Calculated properties

With PBEsol on HSE06 geometries, we obtain for the Si(C)–Al(Si) pair in 4H-SiC (4H polytype, charge 0, spin 1/2, on the quasi-cubic site of C and the quasi-cubic site of Si, about C3v symmetry, nucleus: C with 4 Si at 1.87 to 1.90 Å, 3.2 Å from the atom with the most spin, mean of 3 alike) an isotropic HFCC for ¹³C of 9.94 MHz, a dipolar ¹³C hyperfine coupling constant T (A∥ = a_iso + 2T) of 3.23 MHz and a net unpaired spin inside the atomic Voronoi polyhedron of 0.032 electrons.
With DD-PBE0 on HSE06 geometries, we obtain for the Mg(C)–As(C) pair in C in Fd3̄m (charge 0, spin 1/2, about C3v symmetry, nucleus: C with 4 C at 1.53 to 1.54 Å, 6.1 Å from the atom with the most spin, mean of 3 alike) an isotropic HFCC for ¹³C of 6.99 MHz, a dipolar ¹³C hyperfine coupling constant T (A∥ = a_iso + 2T) of 0.76 MHz and a net unpaired spin inside the atomic Voronoi polyhedron of 0.005 electrons.